First-principles data

- NbW3S5Se3 in P3m1, neutral Nb-on-W antisite (site 3 of 3), 36-atom cell, from the pure elements: rev-vdW-DF2 E_form -0.81 eV